Calculated properties

PBE run on InCu2ScO4 (P-3m1), -1% uniaxial strain along [1-100] finished: average Poisson strain = 0.237 %
SevenNet-0 (machine-learned potential) run on ordered NiGe0.25Si0.75 (Pm), -1% uniaxial strain along [010] finished: mean atomic volume = 13 Å³/atom
PET-OMat-S (machine-learned potential) run on Pb3CdSeTe3 (Pmmm), -3.6% uniaxial strain along [010] (remark: without LO-TO splitting) finished: highest phonon wavenumber at q = 0 (without LO–TO splitting) = 116 cm^-1
rev-vdW-DF2 run on PtHfSe4 (P21/m) finished: mean atomic volume = 24 Å³/atom
MACE-MPA-0 (machine-learned potential) run on zirconium silicon selenide (P4/nmm), on the lattice of ZrSiS finished: incompressibility = 210 GPa [experimental value: ZrSiSe (tetragonal P4/nmm): bulk modulus = 80 GPa (298 K, Birch-Murnaghan fit, B0' = 16, high-pressure synchrotron XRD)]
SCAN run on ordered YGa1.5Al1.5N4 (Pm) finished: computed bandgap = 2.7 eV
HSE06@PBE run on ZrPbSn2O6 (Fm-3m) finished: computed bandgap = 2.9 eV
r2SCAN run on Ge3N2O3 (Cmc21) finished: mean atomic volume = 11 Å³/atom